CsCl-type RbCl, uniaxial strain ∥ [110]: +2.4% by DFT (PBEsol) -> computed band gap Eg 4.86 eV; vs measured: unstrained RbCl (NaCl type, Fm-3m): band gap = 8.2 eV
LaPdIn2 intermetallic (Cmmm, orthorhombic) by r2SCAN+rVV10 -> computed band gap Eg 0.00 eV
HfSiC2 (R3m, rhombohedral) by DFT (PBEsol) -> computed band gap Eg 1.18 eV
beryllium tin arsenide (BeSnAs2) (R3m, rhombohedral) by DFT-LDA (remark: doubtful: the gap is so narrow that the bands may be crossed or inverted) -> computed band gap Eg 0.05 eV
CaTeO4 (Cmcm, orthorhombic) by r2SCAN meta-GGA -> computed band gap Eg 2.99 eV
PbSnPAs (R3m, rhombohedral) by r2SCAN+rVV10 -> computed band gap Eg 0.66 eV
Ca2NH (P-3m1, trigonal) by HSE06 hybrid DFT -> computed band gap Eg 2.59 eV
ordered GeS0.25Se0.25Te0.5 (Pm, monoclinic), +1.12% [100]/[010] shear strain by DFT-LDA -> computed band gap Eg 0.29 eV
Ti4CN (I-4m2, tetragonal), uniaxial strain ∥ [100]: -2% by DFT (PBEsol) -> computed band gap Eg 0.00 eV
indium gallium arsenide (InGa2As3) (Imm2, orthorhombic), at 2 gigapascals by DFT (PBEsol) -> computed band gap Eg 0.21 eV
cubic SrTiO3 by AM05 -> computed band gap Eg 1.77 eV; vs measured: band gap = 3.2 eV (cubic perovskite)
MgSnSTe (P4/mmm), at 2 GPa by DFT (PBE) -> computed band gap Eg 0.00 eV